Calculations on Na₄BaP₂ in R3̄m with GW (G0W0 from HSE06) yield a theoretical band gap of 1.7 eV.